cubic Co2AlSi (#225) (+1.6% biaxial strain in the (110) plane, other dimensions held) was studied in PBEsol+DMFT, where its largest long-lived d-shell local moment in the paramagnetic state equals 0.320 Bohr magnetons, its largest instantaneous d-shell magnetic moment equals 1.334 Bohr magnetons and its quasiparticle mass renormalization equals 1.632.
Ti2AgAu5 (Cmmm) was studied in PBEsol+DMFT, where its largest long-lived d-shell local moment in the paramagnetic state equals 0.436 Bohr magnetons, its largest instantaneous d-shell magnetic moment equals 1.713 Bohr magnetons and its quasiparticle mass renormalization equals 1.300.
Within PBEsol+DMFT, tetragonal TiWN2 (#141) is found to have a largest long-lived d-shell local moment in the paramagnetic state of 0.089 Bohr magnetons, a largest instantaneous d-shell magnetic moment of 1.450 Bohr magnetons and a quasiparticle mass renormalization of 1.078.
inverse Heusler Mn2FeGa (#216) was studied in PBEsol+DMFT, where its largest long-lived d-shell local moment in the paramagnetic state equals 2.939 Bohr magnetons and its largest instantaneous d-shell magnetic moment equals 3.251 Bohr magnetons.
Within PBEsol+DMFT, cubic TiPtSi (#216) is found to have a largest long-lived d-shell local moment in the paramagnetic state of 0.042 Bohr magnetons and a largest instantaneous d-shell magnetic moment of 1.573 Bohr magnetons.
hexagonal Ti2S (#194) was studied in PBEsol+DMFT, where its largest long-lived d-shell local moment in the paramagnetic state equals 0.111 Bohr magnetons, its largest instantaneous d-shell magnetic moment equals 1.616 Bohr magnetons and its quasiparticle mass renormalization equals 1.198.
hexagonal ZrVAs2 (#186) (on the lattice of ZrTiAs2) was studied in PBEsol+DMFT, where its largest long-lived d-shell local moment in the paramagnetic state equals 2.032 Bohr magnetons and its largest instantaneous d-shell magnetic moment equals 2.584 Bohr magnetons.
Within PBEsol+DMFT, tetragonal Hf2Co (#140) is found to have a largest long-lived d-shell local moment in the paramagnetic state of 0.135 Bohr magnetons, a largest instantaneous d-shell magnetic moment of 1.433 Bohr magnetons and a quasiparticle mass renormalization of 1.119.
Within PBEsol+DMFT, trigonal SrNiTeO6 (#149) is found to have a largest long-lived d-shell local moment in the paramagnetic state of 0.000 Bohr magnetons and a largest instantaneous d-shell magnetic moment of 1.174 Bohr magnetons.
Within PBEsol+DMFT, rhombohedral VS2 (#160) (-2.4% uniaxial strain along [1-100]) is found to have a largest long-lived d-shell local moment in the paramagnetic state of 0.447 Bohr magnetons, a largest instantaneous d-shell magnetic moment of 1.801 Bohr magnetons and a quasiparticle mass renormalization of 1.453.
Within PBEsol+DMFT, tetragonal Ca2RhN2 (#139) is found to have a largest long-lived d-shell local moment in the paramagnetic state of 0.279 Bohr magnetons, a largest instantaneous d-shell magnetic moment of 1.280 Bohr magnetons and a quasiparticle mass renormalization of 1.209.
Within PBEsol+DMFT, rhombohedral Hg2Mn3S2Te3 (#160) (on the lattice of Hg2Zn3S2Te3) is found to have a largest long-lived d-shell local moment in the paramagnetic state of 4.505 Bohr magnetons and a largest instantaneous d-shell magnetic moment of 4.548 Bohr magnetons.
Within PBEsol+DMFT, monoclinic NbWS4 (#10) is found to have a largest long-lived d-shell local moment in the paramagnetic state of 0.110 Bohr magnetons, a largest instantaneous d-shell magnetic moment of 1.678 Bohr magnetons and a quasiparticle mass renormalization of 1.044.
CdTi4SnC2 (P-6m2) was studied in PBEsol+DMFT, where its largest long-lived d-shell local moment in the paramagnetic state equals 0.075 Bohr magnetons, its largest instantaneous d-shell magnetic moment equals 1.582 Bohr magnetons and its quasiparticle mass renormalization equals 1.121.
half-Heusler ZrNiGe (#216) was studied in PBEsol+DMFT, where its largest long-lived d-shell local moment in the paramagnetic state equals 0.024 Bohr magnetons and its largest instantaneous d-shell magnetic moment equals 1.015 Bohr magnetons.
Within PBEsol+DMFT, LiMn3S4F2 (P-3m1) (+2% uniaxial strain along [11-20]) is found to have a largest long-lived d-shell local moment in the paramagnetic state of 4.643 Bohr magnetons and a largest instantaneous d-shell magnetic moment of 4.680 Bohr magnetons.
SrTiN2 (I-42d) was studied in PBEsol+DMFT, where its largest long-lived d-shell local moment in the paramagnetic state equals 0.058 Bohr magnetons and its largest instantaneous d-shell magnetic moment equals 1.383 Bohr magnetons.
Within PBEsol+DMFT, VCl2 (C2/m) (+4.5% shear strain between [010] and [001]) is found to have a largest long-lived d-shell local moment in the paramagnetic state of 2.964 Bohr magnetons and a largest instantaneous d-shell magnetic moment of 3.044 Bohr magnetons.
Within PBEsol+DMFT, MgYNi4 (F-43m) is found to have a largest long-lived d-shell local moment in the paramagnetic state of 0.100 Bohr magnetons, a largest instantaneous d-shell magnetic moment of 0.993 Bohr magnetons and a quasiparticle mass renormalization of 1.527.
Within PBEsol+DMFT, rhombohedral LiNiTe2 (#166) is found to have a largest long-lived d-shell local moment in the paramagnetic state of 0.217 Bohr magnetons, a largest instantaneous d-shell magnetic moment of 1.038 Bohr magnetons and a quasiparticle mass renormalization of 1.304.
Within PBEsol+DMFT, CoGa2 (P4/mmm) (-1% biaxial strain in the (110) plane) is found to have a largest long-lived d-shell local moment in the paramagnetic state of 0.119 Bohr magnetons, a largest instantaneous d-shell magnetic moment of 1.363 Bohr magnetons and a quasiparticle mass renormalization of 1.244.
Within PBEsol+DMFT, Zr6Ta3IrRh2 (Cmmm) is found to have a largest long-lived d-shell local moment in the paramagnetic state of 0.054 Bohr magnetons, a largest instantaneous d-shell magnetic moment of 1.217 Bohr magnetons and a quasiparticle mass renormalization of 1.014.
rhombohedral Na2InRhCl6 (#146) was studied in PBEsol+DMFT, where its largest long-lived d-shell local moment in the paramagnetic state equals 1.831 Bohr magnetons and its largest instantaneous d-shell magnetic moment equals 1.888 Bohr magnetons.
orthorhombic VPt5 (#65) was studied in PBEsol+DMFT, where its largest long-lived d-shell local moment in the paramagnetic state equals 0.769 Bohr magnetons, its largest instantaneous d-shell magnetic moment equals 2.004 Bohr magnetons and its quasiparticle mass renormalization equals 1.312.